Computed values

Calculations on a Si dangling bond (backed by three Si) with added NH2 near the interface of nitrided SiO2 on Si(001) (in the silicon, 1.4 Å away from interface 1) with HISS (remark: one site in one model; shallow levels aren't counted; a lower structure may be missing; its depth differs with its charge) yield a stable charge across the gap of Si of 0.00 e.
Calculations on the etch step *InBr + HBr(g) → *InBr-Br + H (on 1 O), where Br is shared with In (HBr splitting its H-Br bond; once the site has reacted with 1 HBr) on bare bixbyite In2O3(111) (1.78 nm² cell) with r2SCAN+rVV10 (remark: other bonds change too; the product isn't quite the equation's) yield a zero-point correction to the reaction energy (from the separated reactants to the product) of 0.15 eV.
Calculations on the V$_\text{O}$-Sr$_\text{Zr}$ complex in m-zirconia (charge +1, spin 1/2, on the O site with 3 Zr at a mean 2.09 Å, about C1 symmetry, nucleus: Zr with 7 O at 2.04 to 2.19 Å, 2.17 Å from the atom with the most spin) with PBEsol on HSE06 geometries (remark: this charge is never the stable one; the isotropic part is numerically unsure by about 3 MHz; the isotropic part lacks core polarization) yield an isotropic ⁹¹Zr hyperfine coupling a of 9.82 MHz.
With r2SCAN ΔSCF on r2SCAN+rVV10 geometries, we obtain for a C atom (in CO; bonded to O, and to Ir of the surface; one of 2 alike) of reacted dicobalt hexacarbonyl tert-butylacetylene (split into C10H9Co2O4 (on Ir), 2 × CO (on Ir) and H (on Ir)) on bare Ir(111) surface (surface coverage 0.63 nm⁻²) (remark: not checked against measurements; other products may be lower) a core-level C 1s binding-energy shift (relative to C bonded to O and Co in gaseous CCTBA, a mean over 6 such atoms, after adding the adsorbate-free surface's work function) of -1.40 eV, an initial-state part of the C 1s shift (relative to C bonded to O and Co in gaseous CCTBA, a mean over 6 such atoms, after adding the adsorbate-free surface's work function) of 1.04 eV and a final-state (screening) part of the C 1s shift (relative to C bonded to O and Co in gaseous CCTBA, a mean over 6 such atoms, after adding the adsorbate-free surface's work function) of -2.44 eV.